Simulation summary

the reaction CH3N(CH2)CHC(CH2)O* + O* → CH2N(CH2)CHC(CH2)O* + OH* on Cu(111); optB88-vdW//rev-vdW-DF2 (remark: not checked against measurements); reaction energy (each species adsorbed separately): 0.06 eV
indium phosphide in F-43m, no. 216, intrinsic-type stacking fault on the (111) plane, 2% biaxial tensile strain in the plane; LDA on r²SCAN geometries; step in an electron's potential energy across the fault (going towards the cation face): 0.033 eV